Calculated properties

ordered Mg0.25Zn0.75Se (space group P-43m), potassium interstitial (K_i), ordered alloy, under the most favorable growth conditions for the defect, Δμ_K = -1.4 eV relative to the elemental phase | r²SCAN with HSE06 band edges (remark: a lower state may be missing; not checked against measurements) | E_f(q = +1, EF = E_VBM) 1.04 eV | E_form (EF at midgap) 2.36 eV
amorphous HfO2 with 6.7 F per nm², C atom (bonded to 3 H and Ga; C-Ga 1.94 Å) of intact adsorbed GaMe3, coverage 0.84 per nm² | HSE06 ΔSCF on r²SCAN+rVV10 geometries (remark: its lab check passed, but had no case like this; one small patch, and a learned potential made the glass; the surface is metastable, as it has a lower form) | C 1s BE (vs. E_vac of the adsorbate-free surface, one-point calibration to experiment) 288.78 eV
a Si dangling bond (backed by two N and one O) near the interface of Si4O5N2 on Si(001), 1.9 Å into the amorphous Si4O5N2 from interface 1, total charge 0, reaction: Si-H + H2S → Si-SH + H2 | r²SCAN + transition-state theory with a kT/h prefactor (remark: one path at one site in one model; an end point may not be fully relaxed; not checked against measurements) | log₁₀ of the forward reaction rate (s⁻¹) including zero-point energy at 125 °C -13.9 | log₁₀ of the forward reaction rate (s⁻¹) including zero-point energy at 400 °C -2.7
a Ge vacancy near the interface of SiO2 on Si0.5Ge0.5(001) strained to Si, 3.3 Å into the Si0.5Ge0.5 from interface 2, at a site bonded to 2 Ge + 2 Si | DFT-r2SCAN (remark: one site in one model; shallow levels aren't counted; a nearby site is lower; a lower state of another sort isn't counted) | thermodynamically stable charge state for all Fermi levels in the Si0.5Ge0.5 gap -1 e
bare β-Ga2O3(010), surface Ga atom (bonded to 3 O, and to Cl of the adsorbate; 0.2 Å below the adsorbate-free surface's top heavy atom) beside reacted HCl (split into Cl (on Ga) and H (on O)), coverage 0.73 per nm² | r²SCAN+rVV10 (remark: the surface is metastable, as it has a lower form; other products may be lower) | d_min(Ga–O) 1.77 Å | max. Ga-O bond distance 1.96 Å | d(Ga–Cl_ads) 2.14 Å
niobium nitride (space group P-6m2), cadmium diffusion by exchange with a vacancy, N-site species + V_N pair, chemical-potential range cut off by elemental precipitation or spontaneous vacancies, stability against other compounds not imposed | PBEsol on r²SCAN geometries (remark: the same calculation in r2SCAN missed its lab check; an upper bound; a structure wasn't relaxed in its final electronic state; diffusion in real samples may be far faster) | activation energy for diffusion including vacancy formation in the niobium-rich limit 3.99 eV | activation energy for diffusion including vacancy formation in the nitrogen-rich limit 6.65 eV
α-cristobalite SiO2(101) with 4.9 NH2 per nm², etch step (*O)3Si(NH2) + HF(g) → (*O)2SiF(NH2) + *OH (HF breaking the Si-O back bond, with a neighbouring group of the surface as the proton's relay), 1.63 nm² cell | r²SCAN+rVV10 (remark: the surface is metastable, as it has a lower form) | ΔE_ZPE, adsorbed reactant to TS 0.03 eV | zero-point vibrational energy (ZPVE) contribution to the transition state energy relative to isolated reactants 0.10 eV | ΔZPE_ads (before reaction) 0.07 eV | ΔZPE of reaction, from isolated reactants to product 0.07 eV
interstitial-type O defect near the boundary of non-crystalline HfO2 on non-crystalline InGaZn4O7, depth of 0.5 Å in amorphous InGaZn4O7 from interface 1, 2 O neighbor(s) in charge state +2, 2 Hf and 1 Zn neighbor(s) in charge state -2 | DFT-r2SCAN (remark: one site in one model; the defect moves or rebonds away from this site; its depth differs with its charge; the same calculation in HSE06 missed its lab check) | effective Hubbard correlation energy U of the defect at charge +1 -0.83 eV | effective Hubbard correlation energy U of the defect at charge 0 1.30 eV
α-quartz germanium dioxide, substitutional magnesium on the germanium site (Mg_Ge), charge +1, spin 3/2, about C2 symmetry, nucleus: Ge with 4 O at 1.73 to 1.75 Å, 4.03 Å from the atom with the most spin, mean of 2 alike | DFT-HSE06 (remark: a lower, rearranged state exists; the ground state is unsure) | e²qQ/h of ⁷³Ge 10.5 MHz | quadrupole asymmetry parameter 0.65 | net unpaired spin inside the atomic Voronoi polyhedron -0.006 electrons | Ns↑ − Ns↓ in the atom's PAW sphere -0.004 electrons | l = 1 component of the spin population in the atom's PAW sphere -0.009 electrons | d-projected spin magnetization within the atom's PAW sphere 0.004 electrons
non-crystalline In–Ga–Zn oxide with [In]:[Ga]:[Zn] = 3:1:1, O atom (bonded to 3 In and 1 Zn; 3.71 Å from the defect) at interstitial H (charge +1; as a hydroxyl; nearest metals In at 2.6 Å, Ga at 2.7 Å, In at 2.7 Å, In at 2.9 Å and In at 3.0 Å) | HSE06 on r²SCAN geometries (remark: such values missed their lab check; a learned potential made the glass; the sign means little, as η is near 1) | C_Q(¹⁷O) -2.31 MHz
amorphous indium zinc oxide with an atomic In:Zn ratio of 5:1, O atom (bonded to 2 In and 2 Zn at 2.00 to 2.27 Å), quenched structure 3, no defects | LAK on r²SCAN geometries (remark: such values missed their lab check; a learned potential made the glass) | C_Q(¹⁷O) 3.20 MHz
1T-TiS2 monolayer, free-standing, with one top-side S point vacancy and one Pb atom, landing site when arriving from above | r²SCAN+rVV10 | Bader charge on the Pb atom 0.59 e | minimum Pb–S separation 2.78 Å | minimum Pb–Ti separation 3.23 Å